Calculated properties

The reaction Si-H + HF → Si-F + H2 of one molecule with one Si-H bond in silicon-rich a-SiN:H ([H] = 13 at.%, cell composition Si52N56H16) (at one 1.48 Å bond picked as typical, with the attacked Si bonded to 1 H, 2 N and 1 Si, and the leaving H to 1 Si) was studied in rev-vdW-DF2 on r2SCAN+rVV10 geometries (remark: not checked against measurements; the glass is a bond-switching model), where its energy of the pre-reaction complex relative to the gas-phase molecule and the bare glass equals -0.74 eV.